According to ωB97M-V//r²SCAN+rVV10, the reaction O-H* + Mo(NtBu)2(NMe2)2 → O-Mo(NtBu)(NHtBu)(NMe2)2* (Mo(NtBu)2(NMe2)2 = bis(tert-butylimido)bis(dimethylamido)molybdenum) on a-HfO₂ slab with 6.7 surface OH per nm² (2.39 nm² supercell) (remark: not checked against measurements; one patch of a glass that a learned potential made) has an adsorbed-product state energy with respect to the isolated reactants of -2.10 eV.
At the r²SCAN+rVV10 level, the reaction O-H* + Co(iPr-amd)2 → O-Co(iPr-amd)* + HiPr-amd (Co(iPr-amd)2 = bis(N,N'-diisopropylacetamidinato)cobalt) on a-SiO₂ slab with 4.1 surface OH per nm² (1.45 nm² supercell) (remark: not checked against measurements; one patch of a glass that a learned potential made; the slab has a lower form) shows a reaction energy from the separated reactants to the separated products, with the surface annealed of -0.47 eV.
At the optB88-vdW//r²SCAN+rVV10 level, the reaction Co(CO)3(NO) → Co(CO)3* + NO* on clean TiN(100) (1.16 nm² supercell) (remark: not checked against measurements) shows a reaction energy from the separated reactants to the adsorbed products, with the surface annealed of -2.57 eV.
At the optB88-vdW//r²SCAN+rVV10 level, the reaction C6H9* + H2O → BuCCH + OH* at a full inhibitor layer of 1-hexyne (bound by BuCCH → C6H9* + ½ H2; 6.1 per nm²) on clean (111) facet of Cu (1.48 nm² supercell) (remark: r2SCAN+rVV10 missed its lab check on layers' densities and losses; other bonds change too) shows a ΔE_r for non-interacting reactants going to non-interacting products of 1.59 eV and a by-product desorption energy of 1.36 eV.
According to r²SCAN+rVV10, the reaction Ru(EtCp)2 → C14H17Ru* + H* (by C-H scission; Ru(EtCp)2 = bis(ethylcyclopentadienyl)ruthenium) at a full inhibitor layer of acetone (bound by acetone → C3H5O* + ½ H2; 4.4 per nm²) on clean (0001) facet of Ru (1.57 nm² supercell) (remark: not checked against measurements; the inhibitors move aside, over an unknown barrier) has an adsorbed-product state energy with respect to the isolated reactants of 0.65 eV.
According to rev-vdW-DF2//r²SCAN+rVV10, the reaction [C3H4F3S]* + MoCl5 → Cl* + [C3H4F3S]MoCl4* at a full inhibitor layer of CF3C2H4SH (bound by CF3C2H4SH → C3H4SF3* + ½ H2; 6.1 per nm²), less one molecule per cell, on bare W(110) (1.48 nm² cell) (remark: not checked against measurements; the reference layer relaxed to a lower form) has an adsorbed-product state energy with respect to the isolated reactants of -2.92 eV and a ΔE_r for non-interacting reactants going to non-interacting products of 0.26 eV.
According to HSE06-D3(BJ)//r²SCAN+rVV10, the reaction O-H* + Mo(MeCp)(CO)2(NO) → O-Mo(CO)2(NO)* + MeCpH (Mo(MeCp)(CO)2(NO) = dicarbonyl(methylcyclopentadienyl)(nitrosyl)molybdenum) on model native oxide of Mo: a-MoO₃, 4.1 OH nm⁻² (1.46 nm² supercell) (remark: not checked against measurements; one patch of a glass that a learned potential made) has an adsorbed-product state energy with respect to the isolated reactants of -0.98 eV.